Calculated properties

Crystal  System  Method  Remark  Result
H interstitial in 3:2:1 (In:Ga:Zn) amorphous In-Ga-Zn oxide  mean over sites  HISS  a learned potential made the glass; not checked against measurements; some of its traps are shallow in r2SCAN, and may ionise in a larger cell  transition level below conduction band (+1/-1) -0.47 eV; transition level below conduction band (+1/-1, after any downhill hop at each charge) -0.47 eV
substitutional Cl on the O site in amorphous In-Ga-O (In:Ga = 1:2)  at an O site originally bonded to Ga at 1.88 Å, Ga at 1.94 Å, Ga at 2.03 Å, Ga at 2.07 Å  DD-PBE0  a learned potential made the glass; not checked against measurements; one site in one model; includes a lasting rearrangement of the glass  transition level below conduction band (+1/-1) -0.11 eV
a-Ga-Zn-O (Ga:Zn = 2:1) containing an O_i defect  at a site where it rests at charge 0 as a peroxide ion, with O bonded to Ga at 1.90 Å, Zn at 2.15 Å, Zn at 2.31 Å, and O bonded to Zn at 2.01 Å, Zn at 2.04 Å  HSE06 (relaxed in HSE06)  a learned potential made the glass; not checked against measurements, and a related check on crystals missed; one site in one model  transition level below conduction band (0/-1) 1.50 eV; transition level below conduction band (-1/-2) 1.68 eV; transition level above valence band (0/-2) 1.53 eV; transition level above valence band (0/-1) 1.62 eV; transition level above valence band (-1/-2) 1.44 eV
a-Ga-Zn-O (Ga:Zn = 5:1) containing an H_i defect  174-atom sample no. 7  DD-PBE0  a learned potential made the glass; not checked against measurements  transition level below conduction band (+1/-1, between each charge's most stable site, counting only the hydride at -1) 0.19 eV; transition level below conduction band (+1/-1, between each charge's most stable site) 0.39 eV
oxygen interstitial (O_i) in amorphous InGaZnO4  at a site where it rests at charge 0 as a peroxide ion, with O bonded to Zn at 1.97 Å, Zn at 2.02 Å, In at 2.52 Å, and O bonded to Ga at 1.92 Å, In at 2.23 Å  r²SCAN  a learned potential made the glass; not checked against measurements, and a related check on crystals missed; the RPA puts such levels lower in energy; one site in one model  transition level below conduction band (0/-2) 0.68 eV
an adatom of K on free-standing monolayer h-BN  -  HSE06  the electrons may not be bound; the conduction band edge is a weakly bound state; such values missed their lab check  transition level below conduction band (+1/0) 2.44 eV
O interstitial in 4:1:1 (In:Ga:Zn) amorphous In-Ga-Zn oxide  at a site where it rests at charge 0 as a peroxide ion, with O bonded to In at 2.12 Å, In at 2.29 Å, and O bonded to Ga at 2.07 Å, In at 2.17 Å, In at 2.49 Å  HISS  a learned potential made the glass; not checked against measurements, and a related check on crystals missed; one site in one model; includes a lasting rearrangement of the glass  transition level below conduction band (0/-2) 1.39 eV; transition level above valence band (0/-2) 1.71 eV
substitutional N on the O site in amorphous In-Zn-O (In:Zn = 1:5)  at an O site originally bonded to Zn at 2.00 Å, Zn at 2.11 Å, In at 2.15 Å, In at 2.21 Å  HSE06  a learned potential made the glass; not checked against measurements, and a related check on crystals missed; the RPA puts such levels lower in energy; one site in one model  transition level below conduction band (+1/-1) 0.37 eV
fluorine-on-oxygen substitutional defect in amorphous indium-gallium-zinc oxide (In:Ga:Zn molar ratio of 5:1:3)  at an O site originally bonded to In at 2.07 Å, Zn at 2.15 Å, In at 2.23 Å, In at 2.34 Å  r²SCAN  a learned potential made the glass; not checked against measurements; one site in one model; may include the glass's own relaxation; in a larger cell the conduction band may take its electrons; includes a lasting rearrangement of the glass  transition level below conduction band (+1/-1) -1.16 eV
O interstitial in 1:3:2 (In:Ga:Zn) amorphous In-Ga-Zn oxide  at a site where it rests at charge 0 as a peroxide ion, with O bonded to Ga at 1.87 Å, Zn at 2.05 Å, and O bonded to Zn at 2.07 Å, In at 2.14 Å  DD-PBE0  a learned potential made the glass; not checked against measurements, and a related check on crystals missed; one site in one model  transition level below conduction band (0/-2) 1.66 eV; transition level above valence band (0/-2) 2.42 eV
F on O's site in amorphous In-Ga oxide (In:Ga = 3:1)  mean over 3 sites with 1 In + 2 Ga around the replaced O  HSE06  a learned potential made the glass; not checked against measurements; some sites trap no further electrons; some of its traps are shallow in r2SCAN, and may ionise in a larger cell  transition level below conduction band (+1/-1) -1.25 eV
a-In-Ga-O (In:Ga = 2:1) containing an H_i defect  180-atom sample no. 7  HISS  a learned potential made the glass; not checked against measurements  transition level below conduction band (+1/-1, between each charge's most stable site, counting only the hydride at -1) -0.72 eV; transition level below conduction band (+1/-1, between each charge's most stable site) -0.72 eV
oxygen vacancy in amorphous Ga2O3  180-atom sample no. 6  DD-PBE0  a learned potential made the glass; not checked against measurements; corrected for the glass's own relaxation  transition level below conduction band (+2/0, between each charge's most stable site) 0.66 eV
interstitial O in amorphous In-Ga-Zn oxide (In:Ga:Zn = 1:3:6)  at a site where it rests at charge 0 as a peroxide ion, with O bonded to Ga at 1.92 Å, Zn at 2.02 Å, and O bonded to Zn at 2.05 Å, Zn at 2.06 Å, In at 2.65 Å  HISS  a learned potential made the glass; not checked against measurements, and a related check on crystals missed; a single hole may be bound too weakly; one site in one model  transition level below conduction band (0/-1) 1.17 eV; transition level below conduction band (-1/-2) 2.10 eV; transition level above valence band (0/-1) 2.25 eV; transition level above valence band (-1/-2) 1.32 eV
an O vacancy holding two H in amorphous In2O3  mean over sites  DD-PBE0  a learned potential made the glass; not checked against measurements  transition level below conduction band (+2/0) -0.92 eV; transition level below conduction band (+2/0, after any downhill hop at each charge) -0.81 eV
nitrogen-on-oxygen substitutional defect in amorphous indium-gallium-zinc oxide (In:Ga:Zn molar ratio of 10:1:1)  at an O site originally bonded to Ga at 1.84 Å, Ga at 1.86 Å, Zn at 1.94 Å  r²SCAN  a learned potential made the glass; not checked against measurements, and a related check on crystals missed; a single hole may be bound too weakly; one site in one model; includes a lasting rearrangement of the glass  transition level below conduction band (+1/0) 0.05 eV; transition level below conduction band (0/-1) -0.34 eV; transition level above valence band (+1/0) 1.06 eV; transition level above valence band (0/-1) 1.45 eV
O interstitial in 1:2:1 (In:Ga:Zn) amorphous In-Ga-Zn oxide  at a site where it rests at charge 0 as a peroxide ion, with O bonded to Ga at 1.97 Å, Zn at 2.06 Å, and O bonded to In at 2.15 Å, In at 2.16 Å  r²SCAN  a learned potential made the glass; not checked against measurements, and a related check on crystals missed; a single hole may be bound too weakly; one site in one model  transition level below conduction band (0/-1) 0.17 eV; transition level below conduction band (-1/-2) 1.14 eV; transition level above valence band (0/-1) 1.46 eV; transition level above valence band (-1/-2) 0.49 eV
fluorine-on-oxygen substitutional defect in amorphous indium-gallium-zinc oxide (In:Ga:Zn molar ratio of 2:1:1)  at an O site originally bonded to In at 2.02 Å, In at 2.06 Å, In at 2.12 Å  DD-PBE0  a learned potential made the glass; not checked against measurements; one site in one model; the ion has left its site, so it's more like an interstitial near a neutral vacancy  transition level below conduction band (+1/-1) -0.30 eV
nitrogen-on-oxygen substitutional defect in amorphous indium-gallium-zinc oxide (In:Ga:Zn molar ratio of 1:4:1)  at an O site originally bonded to Ga at 1.91 Å, Zn at 1.92 Å, In at 2.44 Å  HSE06  a learned potential made the glass; not checked against measurements, and a related check on crystals missed; the RPA puts such levels lower in energy; one site in one model  transition level below conduction band (+1/-1) 1.07 eV
a-In-Zn-O (In:Zn = 1:1) containing an O_i defect  at a site where it rests at charge 0 as a peroxide ion, with O bonded to In at 2.16 Å, In at 2.16 Å, and O bonded to Zn at 2.01 Å, In at 2.23 Å  HSE06 (relaxed in HSE06)  a learned potential made the glass; not checked against measurements, and a related check on crystals missed; the RPA puts such levels lower in energy; one site in one model  transition level below conduction band (0/-2) 0.52 eV
nitrogen-on-oxygen substitutional defect in amorphous indium-gallium-zinc oxide (In:Ga:Zn molar ratio of 1:1:4)  at an O site originally bonded to Zn at 1.94 Å, Zn at 1.99 Å, Zn at 2.01 Å, Zn at 2.02 Å  DD-PBE0  a learned potential made the glass; not checked against measurements, and a related check on crystals missed; one site in one model; may include the glass's own relaxation; includes a lasting rearrangement of the glass  transition level below conduction band (+1/-1) 1.11 eV; transition level above valence band (+1/-1) 2.19 eV
nitrogen-on-oxygen substitutional defect in amorphous indium-gallium-zinc oxide (In:Ga:Zn molar ratio of 2:2:1)  at an O site originally bonded to Ga at 1.93 Å, In at 2.09 Å, Zn at 2.15 Å, In at 2.15 Å  HSE06 (relaxed in HSE06)  a learned potential made the glass; not checked against measurements, and a related check on crystals missed; the RPA puts such levels lower in energy; one site in one model  transition level below conduction band (+1/-1) 0.82 eV
oxygen vacancy in amorphous mixed In–Zn oxide, metal ratio In:Zn = 1:3  153-atom sample no. 3  r²SCAN  a learned potential made the glass; not checked against measurements; the RPA puts such levels lower in energy  transition level below conduction band (+2/0, between each charge's most stable site) -0.71 eV
O interstitial in 1:1:2 (In:Ga:Zn) amorphous In-Ga-Zn oxide  at a site where it rests at charge 0 as a peroxide ion, with O bonded to Ga at 1.89 Å, Ga at 1.97 Å, and O bonded to Zn at 2.10 Å, In at 2.14 Å  DD-PBE0  a learned potential made the glass; not checked against measurements, and a related check on crystals missed; a single hole may be bound too weakly; one site in one model  transition level below conduction band (0/-1) 1.18 eV; transition level above valence band (0/-1) 2.39 eV